Calculations on Pd6GeSi2 (P-62m) with MACE-MPA-0 (machine-learned potential) yield a mean atomic volume of 14.8 Å³/atom.

Calculations on SnCdSe2 (P4/mmm) (-1.2% uniaxial strain along [001]) with PET-OMAD-S (machine-learned potential) yield a mean atomic volume of 24.0 Å³/atom.

With PET-OMat-S (machine-learned potential), we obtain for Ag₂LiNa₂F₅ (Imm2) (at 12 GPa) a mean atomic volume of 11.4 Å³/atom.

Calculations on GdGa3O6 (Cm) with MACE-MPA-0+D3(BJ) (machine-learned potential) yield a mean atomic volume of 12.3 Å³/atom.

With DFT-PBEsol, we obtain for Al₂GaScO₆ (R3) a mean atomic volume of 9.5 Å³/atom.

With DFT-PBE, we obtain for Mo3Ru4NiB2 (P4/mbm) a mean atomic volume of 12.5 Å³/atom.

With DFT-PBEsol, we obtain for Cd2LaTaN4 (I-4m2) (at 12 GPa) a mean atomic volume of 13.0 Å³/atom.

Calculations on ordered W₀.₅Mo₀.₅Se₀.₅S₀.₅Te (P3m1) (-1.6% uniaxial strain along [11-20]) with rev-vdW-DF2 yield a mean atomic volume of 21.8 Å³/atom.